{"compound": "Ta2NbP", "space_group": "Cmcm", "system": "(010) facet, slab thickness = 9.6 Å", "method": "HSE06", "work function φ [eV]": 4.33}
{"compound": "Y3Ru2Ge4", "space_group": "C2/m", "method": "N12", "remark": "doubtful: it includes the strain energy of another functional's geometry", "E_form [eV atom⁻¹]": -0.83}
{"compound": "In2GaP3", "space_group": "R3", "system": "neutral Ga vacancy (site 1 of 2), 24-atom cell, from the pure elements", "method": "HSE06", "remark": "doubtful: it includes the strain energy of another functional's geometry", "defect formation enthalpy ΔHf [eV]": 5.30}
{"compound": "AuCuGa2O4", "space_group": "P-6m2", "method": "PBEsol", "remark": "doubtful: the gap is so narrow that the bands may be inverted", "harmonic mean of the directional hole effective masses [m0]": 0.408}
{"compound": "palladium(II) selenide", "space_group": "P42/m", "method": "r²SCAN", "density of states N(E) averaged over approximately EF ± 0.4 eV [states/eV per atom]": 0.353}
{"compound": "Sr5Au4Ge", "space_group": "P4/mmm", "system": "Sr-site Ba (site 3 of 3), site fraction 1/20", "method": "r²SCAN", "unit-cell parameter a [angstrom]": 3.801, "unit cell dimension c [angstrom]": 19.38, "avg. dopant–NN distance (8 neighbors) [angstrom]": 3.438, "change in average atomic volume [%]": 0.757}
{"compound": "Hf2Pt", "space_group": "Fd-3m", "method": "PBEsol", "E_form [eV atom⁻¹]": -0.75}
{"compound": "FeAuSb4", "space_group": "P2/m", "system": "(110) surface, 12.5 Å film", "method": "PBEsol", "computed VBM–CBM gap [eV]": 0.00}
{"compound": "stannite Cu2CdGeSe4", "space_group": "I-42m", "system": "Au substituting for Cd, 1 in 5", "method": "r²SCAN", "unit-cell parameter a [angstrom]": 5.766, "unit cell dimension c [angstrom]": 11.04, "avg. dopant–NN distance (4 neighbors) [angstrom]": 2.591, "change in average atomic volume [%]": -0.656}
{"compound": "HfTaSe3Te", "space_group": "P3m1", "system": "neutral antisite Ta on the Hf sublattice, supercell size: 24 atoms", "method": "r2SCAN+D3(BJ)", "density of states N(E) averaged over approximately EF ± 0.4 eV [states/eV per atom]": 0.432}
{"compound": "SrCuAsF", "space_group": "P4/nmm", "method": "MS1", "density of states N(E) averaged over approximately EF ± 0.2 eV [states/eV per atom]": 0.364}
{"compound": "SnGe3Pb3C3", "space_group": "R3m", "method": "r2SCAN+rVV10", "cell volume per atom [A^3/atom]": 19.7}
{"compound": "Ir2Ni8Zn", "space_group": "C2/m", "system": "(100) surface, 12.2 Å film", "method": "r²SCAN", "magnetic moment per atom [μB per atom]": 0.67}
{"compound": "HfZr2Zn3", "space_group": "P4/mmm", "system": "neutral O interstitial, 24-atom cell", "method": "r²SCAN", "largest atomic shift in the host crystal [angstrom]": 0.379}
{"compound": "CrZn4Ir4", "space_group": "Cm", "method": "SevenNet-0 (machine-learned potential)", "cell volume per atom [A^3/atom]": 14.2}
{"compound": "ScCuSe2", "space_group": "P2/m", "system": "Se-site Br (next to 2 Cu and 3 Sc), with 25% bromine", "method": "HSE06", "computed widest band gap in the vicinity of the Fermi level [eV]": 0.475, "computed occupied-unoccupied gap [eV]": 0.000}
{"compound": "Sr3ZnPtO6", "space_group": "R-3c", "system": "B substituting for Zn, 1 in 4", "method": "r²SCAN", "net magnetic moment of the simulation cell (spin only) [μ_B]": 1, "maximum site-projected spin moment [μ_B]": 0.256}
{"compound": "YSc6N7", "space_group": "Immm", "system": "As substituting for N (site 4 of 4), 1 in 14", "method": "r²SCAN", "unit-cell parameter a [angstrom]": 3.273, "unit-cell parameter b [angstrom]": 4.642, "unit cell dimension c [angstrom]": 23.02, "avg. dopant–NN distance (6 neighbors) [angstrom]": 2.489, "change in average atomic volume [%]": 5.282}
{"compound": "ScMn2Ga4", "space_group": "I4/mmm", "method": "PBEsol", "magnetic moment per atom [μB per atom]": 0.50}
{"compound": "RuSn", "space_group": "Pm-3m", "system": "neutral H in an interstitial position, supercell size: 32 atoms", "method": "MS-PBEl", "remark": "doubtful: the moment doesn't fit the electron count, so bands are partly filled on this k-mesh", "computed occupied-unoccupied gap [eV]": 0.000}
{"compound": "KIrF6", "space_group": "R-3m", "system": "(11-20) surface, 7.6 Å film", "method": "HISS", "computed VBM–CBM gap [eV]": 3.02}
{"compound": "LiEuH3", "space_group": "Pm-3m", "experiment": "a = 3.796 Å (inverse perovskite, X-ray diffraction)", "method": "PBEsol", "unit-cell parameter a [angstrom]": 3.653}
{"compound": "Ti4C2SnPb", "space_group": "P2/m", "method": "HSE06", "cell volume per atom [A^3/atom]": 15.2}
{"compound": "UCoP2", "space_group": "P4/nmm", "system": "(100) facet, slab thickness = 3.6 Å", "method": "r²SCAN", "remark": "doubtful", "work function φ [eV]": 4.48}
{"compound": "HgZn4S3Te2", "space_group": "Cm", "system": "(010) facet, slab thickness = 6.1 Å", "method": "HSE06", "computed VBM–CBM gap [eV]": 2.59}
{"compound": "Sc6Ag5Bi", "space_group": "C2/m", "system": "Lu substituting for Sc (next to 6 Ag, 2 Bi and 6 Sc), 1 in 12", "method": "HSE06", "remark": "doubtful: it includes the strain energy of another functional's geometry", "ΔE_sub [eV]": 0.00}
{"compound": "MnSnIn4S8", "space_group": "R3m", "system": "neutral S self-interstitial, 28-atom supercell, referenced to the pure elements", "method": "TM", "remark": "not the ground state; doubtful: it includes the strain energy of another functional's geometry", "defect formation enthalpy ΔHf [eV]": 0.29}
{"compound": "MoNiAu2", "space_group": "P4mm", "system": "neutral antisite Mo on the Ni sublattice, 32-atom supercell, referenced to the pure elements", "method": "r²SCAN", "remark": "doubtful: the cells may differ in a second way, such as a distortion that only some of them made, so their differences needn't come from the stated change", "defect formation enthalpy ΔHf [eV]": 0.44}
{"compound": "W5Mo2", "space_group": "R-3m", "method": "r2SCAN+SOC", "density of states N(E) averaged over approximately EF ± 0.4 eV [states/eV per atom]": 0.459}
{"compound": "barium manganese fluoride", "space_group": "Cmc21", "system": "(010) facet, slab thickness = 22.6 Å", "method": "r2SCAN+rVV10", "remark": "not the ground state", "VBM depth below vacuum [eV]": 4.21}
{"compound": "SrAuSn2", "space_group": "Cmcm", "system": "(001) facet, slab thickness = 9.3 Å", "method": "PBEsol", "density of states N(E) averaged over approximately EF ± 0.2 eV [states/eV per atom]": 0.457}
{"compound": "Ta3Sn", "space_group": "Pm-3n", "system": "Sn-site Si, site fraction 1/8", "method": "r²SCAN", "unit-cell parameter a [angstrom]": 5.271, "avg. dopant–NN distance (12 neighbors) [angstrom]": 2.855, "change in average atomic volume [%]": -1.234}